* Ag8Ca3 [Im-3m, #229], palladium-for-silver substitution (Pd_Ag) (6-fold site), 1 in 32: GGA-PBEsol substitution energy -0.45 eV
* CoLiNa2H6, film with its surfaces parallel to the (110) planes, about 7 Å thick, with Cl for the outermost H: mTASK (remark: doubtful: the cell's symmetry or starting geometry may have kept it from a lower structure) N(E) within ~0.2 eV of EF 0.199 states/eV per atom
* MoCu2Te4 [I-4, #82], neutral molybdenum-on-copper antisite (Mo_Cu), 35-atom cell: r²SCAN cell spin magnetic moment 1 Bohr magnetons, largest single-site spin moment (m_max) 0.677 Bohr magnetons
* Hf5Si4 [P41212]: SG4 (remark: doubtful: it includes the strain energy of another functional's geometry) heat of formation -0.93 eV/atom
* chalcopyrite GaCuTe2 [I-42d, #122]: M06-HF calculated VBM–CBM gap 6.52 eV [measured: band gap 1.23 eV (chalcopyrite)]
* Nb4Ag3 [P6/mmm]: r²SCAN atomic volume 17.7 Å3/atom
* PuNa5O6 [C2/m, #12], neutral sodium vacancy (V_Na) (site 2 of 3), 36-atom cell: HSE calculated widest band gap in the vicinity of the Fermi level 1.607 eV, calculated HOMO-LUMO gap 0.253 eV, cell spin magnetic moment 2 Bohr magnetons, largest single-site spin moment (m_max) 1.569 Bohr magnetons
* TaMo10 [C2/m], (110) surface, 12.4 Å film: optPBE-vdW N(E) within ~0.2 eV of EF 0.779 states/eV per atom
* Ga4In2PSb5 [P3m1, #156]: SG4 bulk modulus K 50 GPa
* MoW8 [I4/mmm, #139]: HSE calculated VBM–CBM gap 0.00 eV
* Mo2ZrB4(100) slab [Immm, #71], 7.8 Å film: mBEEF E_vac − EF 4.39 eV
* Mg4AsSe2I [I-4]: rVV10 (remark: doubtful: it includes the strain energy of another functional's geometry) heat of formation -1.02 eV/atom
* Pt2Rh2Ti3 [C2/m, #12], zinc-for-platinum substitution (Zn_Pt), 1 in 8: BEEF-vdW N(E) within ~0.4 eV of EF 0.903 states/eV per atom
* TiZrSiGe(010) slab [Pm, #6], 9.2 Å film: HSE (remark: doubtful: it includes the strain energy of another functional's geometry) specific surface energy 1.70 J/m²
* V2MoPd, (110) film, about 11 Å thick, with Zn for the outermost Pd: r²SCAN E_vac − EF 4.74 eV
* GaNi2La2(100) slab [C2/c, #15], 13.6 Å film: GGA-PBEsol N(E) within ~0.2 eV of EF 0.759 states/eV per atom